r2SCAN with HSE06 band edges gives a Re dopant on a Sr site in cubic perovskite TiSrO3 (remark: spin-orbit coupling matters here, and is left out; less sure for a partly filled d or f shell; the host's gap is unsure) a (1+/2+) double donor level above the valence band of 2.86 eV and a (1+/2+) double donor level below the conduction band of 0.47 eV. optB88-vdW//rev-vdW-DF2 predicts that the reaction Hf(CH3O)(MeCp)2(CH3)(g) + SiH3Cl(g) → HfSi(s) + 2 cyclo[C(CH2)CHCHCHCH](g) + HCHO(g) + 2 H2(g) + CH4(g) + HCl(g) (remark: this method missed its lab check, putting depositions too far uphill) has a ZPE-uncorrected reaction energy (electronic energies only) of 5.92 eV, a reaction free energy ΔG(T = 200 °C, pi = 1 bar for each gas) of 2.21 eV, a reaction free energy ΔG(T = 300 °C, pi = 1 bar for each gas) of 1.55 eV and a reaction free energy ΔG(T = 400 °C, pi = 1 bar for each gas) of 0.88 eV. r2SCAN meta-GGA gives an O atom (of a hydroxyl; neighbours In at 2.22 Å (which has 5 O), In at 2.23 Å (5 O), In at 2.23 Å (6 O); H at 1.019 Å; 1.02 Å from the defect) at interstitial H (charge +1; as a hydroxyl; nearest metals Ga at 2.4 Å, In at 2.6 Å, In at 2.6 Å, In at 2.7 Å and In at 2.9 Å) in amorphous In-Ga-O with In:Ga = 1:1 (remark: such values missed their lab check; a learned potential made the glass) an electric quadrupole coupling constant C_Q of the O-17 nucleus of -3.39 MHz and an asymmetry parameter of the nuclear quadrupole interaction of 0.79. HSE06 on r2SCAN geometries gives Mn-doped β-Ga2O3 (C2/m, 4.17% of Ga sites substituted, 1.6×10²¹ cm⁻³) (uncharged dopants in a regular array, each next to 6 oxygen atoms, r2SCAN lattice as before doping, mirror-only site symmetry, SOC ignored) (remark: not checked against measurements) a calculated energy gap of the pure host crystal of 4.149 eV. harmonic transition-state theory on RPBE//rev-vdW-DF2 predicts that the elementary step Si2H6* → SiH3SiH2* + H* on the Co/Si-terminated CoSi(100) surface precovered by 1.3 iPr-amd nm⁻² (1.56 nm² cell, iPr-amd: N,N'-diisopropylacetamidinate) has a log10(k_rev/s⁻¹) at 300 °C, per site at unit coverages of 4.5 and a log10 of the reactive sticking probability at 300 °C, assuming no blocking by the layer of -1.8. r2SCAN-D4//ωB97X-D3(BJ) predicts that the post-reaction complex of the ligand exchange SiHF3 + AlH3 → SiH2F2 + AlH2F in the gas phase (spin multiplicity 1) (remark: not checked against measurements) has a H(298 K) − ΣH(free reactants, 298 K) of -82.4 kJ mol⁻¹. ωB97M-V//ωB97X-D3(BJ) predicts that the protolytic ligand exchange Al(CH3CH(CH3)O)(CH3)2 + CH3SH → Al(CH3CH(CH3)O)(CH3S)(CH3) + CH4 in the gas phase has an enthalpy of reaction at 298 K of -103.5 kJ mol⁻¹, a ΔGr at 1 bar and 100 °C of -86.3 kJ mol⁻¹, a ΔGr at 1 bar and 200 °C of -81.3 kJ mol⁻¹, a ΔGr at 1 bar and 300 °C of -76.2 kJ mol⁻¹ and a ΔGr at 1 bar and 400 °C of -70.9 kJ mol⁻¹. HISS gives a Sn dopant on a Ga site neighboring a S dopant on a N site in wurtzite GaN in P63mc, hexagonal (M_tot = 0 μ_B at q = +2, M_tot = 1 μ_B at q = +1, metastable state at q = +2) (remark: the pair isn't bound at some charges; such values missed their lab check) a Franck–Condon energy EFC in final charge state +2, from the ground-state geometry of initial charge state +1 of 1.03 eV, a Huang–Rhys factor on the q = +2 potential energy surface, starting from the q = +1 structure of 36, an effective mode energy in charge state +2, one-dimensional +2/+1 configuration coordinate of 26 meV, an effective mode energy in charge state +1, one-dimensional +2/+1 configuration coordinate of 27 meV and a PL FWHM (0 K, hole capture, initial charge +1) of 0.44 eV. HSE06 on r2SCAN geometries gives Zn on Si's site at the 30° Shockley partial in Si in Fd-3m (Burgers vector 1/6⟨112⟩, line along ⟨110⟩, glide plane (111), core structure: glide set, with its core atoms paired along the line, one defect per 15.4 Å of line) (remark: the same calculation in r2SCAN missed its lab check) a segregation energy to the dislocation with EF at VBM + 0.16 eV, sign chosen so that positive means attraction of 1.23 eV and a segregation energy to the dislocation with EF at VBM + 1.11 eV, sign chosen so that positive means attraction of 0.47 eV. HSE06-D3(BJ)//r2SCAN+rVV10 predicts that the etch reaction FeCl2(s) + 2 CO(g) → FeCl2(CO)2(g) of crystalline FeCl2 in C2/m (remark: only r2SCAN+rVV10 has a lab check's verdict) has an overall reaction energy per removed atom of 1.02 eV. PBEsol ΔSCF on r2SCAN+rVV10 geometries predicts that a C atom (bonded to 3 H and O) of intact adsorbed MeOH on bare zinc-blende ZnS(110) (coverage 0.82 per nm²) (remark: its lab check passed, but had no case like this) has a C 1s BE (vs. E_vac of the adsorbate-free surface, one-point calibration to experiment) of 291.95 eV. DD-PBE0 on HSE06 geometries predicts that a Sr dopant on a Hf site in ferroelectric orthorhombic HfO2 (charge -1, spin 1/2, about C1 symmetry, nucleus: O with 1 O at 2.07 Å and 4 Hf at 2.18 to 2.32 Å, 2.07 Å from the atom with the most spin) (remark: this charge is never the stable one; the electron may be partly the host's own) has an isotropic ¹⁷O HFCC of -71.9 MHz, a ¹⁷O dipolar hyperfine coupling T (A∥ = a_iso + 2T) of -58.8 MHz, a ¹⁷O quadrupole coupling constant of -5.50 MHz and a N↑ − N↓ in the atom's Voronoi cell of 0.356 electrons. r2SCAN with HSE06 band edges predicts that a Rh dopant on an In site in ordered In0.25Al0.75P in P-43m, cubic (chemically ordered alloy) (remark: a charge may not be stable) has a minimum stable charge q_min of -2 e. r2SCAN meta-GGA predicts that an O atom (bonded to 1 In and 2 Zn; to 2 In and 2 Zn without the defect; 2.34 Å from the defect) at interstitial H (charge +1; as a hydroxyl; nearest metals In at 2.6 Å, In at 2.6 Å, In at 2.8 Å, Zn at 2.9 Å and Zn at 3.1 Å) in amorphous In-Zn-O with In:Zn = 1:1 (remark: such values missed their lab check; a learned potential made the glass) has an electric quadrupole coupling constant C_Q of the O-17 nucleus of 3.77 MHz and an asymmetry parameter of the nuclear quadrupole interaction of 0.49. RPBE//rev-vdW-DF2 gives the reaction MoCl5(g) + 9/2 SiH4(g) → MoSi2(s) + 5/2 SiCl2(g) + 9 H2(g) (remark: this method missed its lab check, putting depositions too far uphill) a ZPE-uncorrected reaction energy (electronic energies only) of -1.12 eV, a reaction free energy ΔG(T = 200 °C, pi = 1 bar for each gas) of -4.81 eV, a reaction free energy ΔG(T = 300 °C, pi = 1 bar for each gas) of -5.49 eV and a reaction free energy ΔG(T = 400 °C, pi = 1 bar for each gas) of -6.20 eV. r2SCAN meta-GGA gives polar orthorhombic (Pca21) Hf0.5Zr0.5O2 (uniform cation-plane-crossing switching path through Pbcm (oxygen crosses), (011) film, ε_biax = 0%, one quasirandom Hf16Zr16O64 cell) (remark: the same calculation in r2SCAN+rVV10 missed its lab check; real films switch at far lower fields) an intrinsic switching field from the maximum slope of the energy path, forward of 16.6 MV/cm and an intrinsic coercive field from max. dE/dP along the path, backward switching of 16.7 MV/cm. r2SCAN ΔSCF on r2SCAN+rVV10 geometries gives an O atom (in C4H10AlO4; bonded to O and C) of the adsorbed product of the step O-AlMe(OiPr)* + O3 → O-AlMe(OCMe2-OOOH)* (earlier: AlMe2(OiPr) monomer binds at O-H and loses Me as CH4) on α-Al2O3 (0001) (hydroxylated, bridging OH: 15.3 nm⁻²) (areal coverage of 0.73 per square nanometer) (remark: not checked against measurements; the product may have lower forms; less sure, as electrons probably drifted into a level that the hole pulls down) an O 1s core-level shift with respect to O bound to another O in gaseous O3 of -4.28 eV and a final-state contribution to the O 1s core-level shift relative to O bonded to O in gas-phase O3 of -1.79 eV. ωB97M-V//r2SCAN+rVV10 gives the reaction Ge-H* + AlMe3 → Ge-Me* + AlHMe2 (ligand's swap with surface hydrogen) on germanium (100)-(2×1) surface, dimer dangling bonds each saturated by one H (cell cross-section 1.28 nm² parallel to the surface) (remark: not checked against measurements) an E_ads before reaction (negative = bound) of -0.63 eV, a reaction energy ΔE, separated reactants → separated products of 0.15 eV, a reaction energy excluding product desorption (separated reactants to adsorbed products) of -0.51 eV and an E_des of the gaseous product of 0.67 eV. HSE06 hybrid DFT predicts that nitrogen vacancy (V_N) in the vicinity of the HfO2/GaN(0001) interface (GaN side of interface 2, the N-face (000-1) of GaN facing HfO2, 3.5 Å in, 4 Ga neighbours) (remark: one site in one model) has a net spin magnetic moment in charge state -1 of 0.00 μB and a minimum Ga–Ga distance across the vacancy (q = -1) of 2.70 Å. HSE06 on r2SCAN+rVV10 geometries predicts that a T-phase (P42/nmc) ZrO2 (110) film with 6 layers of metal ions and vacuum on both sides (reference cell for hkl: 3.6 × 3.6 × 5.2 Å, adsorbate loading per face: 2 HCl per 26 Å²) (remark: not checked against measurements; the bare film is only metastable; it may have no barrier to the lower form; sensitive to the arrangement of H; only metastable) has an IP − IP_bare (each from the bulk valence band edge and averaged over both faces) of 0.90 eV. LAK on r2SCAN geometries predicts that an O atom (bonded to 3 In and 1 Ga; 2.90 Å from the defect) at an O vacancy holding one H (charge -1; as H on metal; the missing O was bonded to 2 In and 2 Ga; nearest metals In at 1.9 Å, Ga at 2.1 Å, In at 2.2 Å, Ga at 2.3 Å and Ga at 3.4 Å) in amorphous In-Ga-O with In:Ga = 2:1 (remark: such values missed their lab check; a learned potential made the glass; it may ionize in a larger cell; metals trap two of the electrons, and in HSE06 such forms are almost never as stable as charge +1; includes a lasting rearrangement of the glass) has an electric quadrupole coupling constant C_Q of the O-17 nucleus of -2.78 MHz. r2SCAN meta-GGA predicts that the (0001) surface plane of AlTi2C in P63/mmc, hexagonal (MAX-phase structure, 27.4 Å slab, relaxed in the 1×1 cell, cut between atomic planes 2.28 Å apart, with Ti outermost on one side and Al on the other, on the side cut with Ti outermost, for the C atom 1.10 Å below the outermost atom) (remark: r2SCAN probably overstates the clean faces' magnetism) has an outward relaxation relative to the bulk-terminated position of 0.00 Å, a displacement parallel to the surface from the ideal bulk site of 0.00 Å, a QTAIM atomic charge of -2.16 e, a nearest C–Ti separation of 2.081 Å and a local magnetic moment of 0.03 μB. r2SCAN with a full core hole gives an O atom (neighbours Zn at 1.93 Å (which has 4 O), Zn at 1.99 Å (4 O), In at 2.07 Å (6 O)) in amorphous In-Zn-O with In:Zn = 5:1 (defect-free quenched configuration #2, spectral broadening 1 eV, measured ZnO peak used as the energy calibration standard) (remark: not checked against measurements; a learned potential made the glass) a peak absorption cross section at the oxygen K edge (1st peak out of 5) of 0.89 Mb, an oxygen K-edge photoabsorption cross section at peak 2 of 5 of 0.88 Mb, an absolute height of the 3rd of 5 oxygen K-edge absorption peaks of 0.53 Mb, an O K-edge NEXAFS peak height (absolute cross section, 4th of 5 peaks) of 0.41 Mb and an O K-edge NEXAFS peak height (absolute cross section, 5th of 5 peaks) of 0.41 Mb. HSE06 on r2SCAN geometries gives an O atom (bonded to 1 In, 2 Ga and 1 Zn; 2.45 Å from the defect) at interstitial H (charge -1; as H on metal; nearest metals Ga at 1.7 Å, In at 2.1 Å, In at 2.1 Å, In at 2.9 Å and Ga at 3.2 Å) in a-In–Ga–Zn–O with cation ratio In:Ga:Zn = 3:2:1 (remark: such values missed their lab check; a learned potential made the glass; usually not the lowest form at this charge) an electric quadrupole coupling constant C_Q of the O-17 nucleus of 2.57 MHz. r2SCAN+rVV10 with HSE06 band edges predicts that a Ta dopant on a Pb site in rocksalt PbSe (at the chemical-potential limit giving the lowest formation energy, Δμ(Ta) = -0.4 eV, Δμ(Pb) = 0 eV (elemental references)) (remark: not checked against measurements) has a formation energy at the VBM for charge state +3 of -0.47 eV and a formation energy with the Fermi level at midgap of 0.61 eV. ωB97X-D3(BJ) gives the gas-phase reaction HfCpCl3 + Si(OH)3(Si(OH)3) → Hf(Si(OH)3)Cl3 + Si(OH)3(cyclo[CHCHCHCHCH]) (second reactant: a molecular model of an oxygen vacancy, which is an Si-Si bond; surface modeled: silica) a length of the newly formed Hf–Si bond in the first product of 2.63 Å, a first-product Mayer bond order for the newly created Hf–Si bond of 0.88 and a Hirshfeld charge q(Hf) in the first product of 0.56 e. r2SCAN meta-GGA gives a Si dopant on a Zn site neighboring a Li dopant on a Zn site in B4 ZnO (charge +1, Cs symmetry, atom: the defect's Si, with 4 O as neighbours) (remark: further local modes may be missing) a single-atom spring constant k_max along the stiffest direction with all other atoms clamped of 41.9 eV/Å², an on-site IFC (intermediate axis, other atoms fixed) of 38.0 eV/Å² and a smallest eigenvalue of the on-site force-constant matrix with all other atoms held fixed of 37.9 eV/Å². transition-state theory on HSE06-D3(BJ)//r2SCAN+rVV10 predicts that the etch step (*Ge)(*GeH)(*Si)Si(OH) + HF(g) + HF(g) → (*Ge)(*GeH)(*Si)SiF + HF(g) + H2O(g) (HF replacing OH, with a second HF as the proton's relay) on Si0.5Ge0.5(100), with OH on each dimer's Si and H on its Ge, on alternate sides of the row (at a site where one Si atom starts bonded to O at 1.66, Si at 2.37, Ge at 2.39, Ge at 2.46 Å, 1.22 nm² cell) (remark: r2SCAN+rVV10 missed its lab check on barriers; one random arrangement of the alloy) has a common logarithm of the elementary-step rate constant in s⁻¹ at 25 °C, referenced to the adsorbed state of -1.5, a common logarithm of the elementary-step rate constant in s⁻¹ at 250 °C, referenced to the adsorbed state of 4.1 and a common logarithm of the elementary-step rate constant in s⁻¹ at 600 °C, referenced to the adsorbed state of 7.0. ωB97M-V/SMD//B3LYP-D4 with 12 explicit outer waters plus a DLPNO-CCSD(T) correction found without them predicts that the loss of H⁺ from [Au(C2H9N2)(OH)]⁺ to give [Au(C2H8N2)(OH)] in water (ligand, in any protonation state: ethylenediamine) (remark: the same calculation in ωB97M-V/SMD missed its lab check; the method's mean absolute error on like measurements is 1.9 log units) has an acid dissociation exponent at 25 °C of 10.4. r2SCAN+rVV10 predicts that a surface W atom (bonded to 10 W, and to O and C of the adsorbate; 0.1 Å above the adsorbate-free surface's top heavy atom; one of 3 alike) beside intact adsorbed W(CO)6 on clean W(110) (areal coverage of 0.88 per square nanometer) (remark: partly dissociated, with a bond stretched by over 18%; at best metastable, as a reacted form is lower) has a d_min(W–W) of 2.68 Å, a maximum bond distance r_max(W–W) of 3.34 Å, a d(W–O_ads) of 2.10 Å and a d(W–C_ads) of 2.29 Å. ωB97M-V//ωB97X-D3(BJ) predicts that the gas-phase dissociation Co(EtCp)(OH)⁻ → Co(EtCp) + OH⁻ (remark: not checked against measurements) has a 0 K dissociation energy of 3.48 eV. LAK on r2SCAN geometries predicts that a Ga atom (neighbours O at 1.82, 1.86, 1.88 and 1.89 Å; nearest metal Ga at 3.04 Å; 2.93 Å from the defect) at an O vacancy with one H 3.7 Å away (charge 0; as H on metal; the missing O was bonded to 3 Ga; the metals nearest to the vacant site are Ga at 1.7 Å, In at 2.2 Å, In at 2.3 Å, In at 3.0 Å and Ga at 3.4 Å) in amorphous In-Ga-O with In:Ga = 1:2 (remark: a learned potential made the glass; this form is never the stable one in HSE06) has an integrated s spin density within the atom's PAW sphere of 0.005 electrons, a p contribution to the atom's net spin in its projector augmented-wave (PAW) sphere of 0.005 electrons and a net spin of d character in the atom's projector augmented-wave sphere of 0.001 electrons.